First-principles data

* triclinic C₁₆H₁₁MnMoO₉S₂ (space group P-1, triclinic): r²SCAN+rVV10 number of 2p electrons per carbon atom in filled states 2.5, normalized first moment of the occupied C 2p projected density of states about the VBM -5.61 eV, number of 2p electrons per oxygen atom in filled states 4.4, normalized first moment of the occupied O 2p projected density of states about the VBM -5.36 eV, number of 3p electrons per sulfur atom in filled states 4.2, normalized first moment of the occupied S 3p projected density of states about the VBM -3.15 eV
* monoclinic dicalcium aluminosilicate (space group P2₁, monoclinic): DFT (r2SCAN) number of 3p electrons per aluminum atom in filled states 0.7, normalized first moment of the occupied Al 3p projected density of states about the VBM -3.16 eV, number of 3p electrons per silicon atom in filled states 0.9, normalized first moment of the occupied Si 3p projected density of states about the VBM -4.18 eV, number of 2p electrons per oxygen atom in filled states 5.2, normalized first moment of the occupied O 2p projected density of states about the VBM -2.20 eV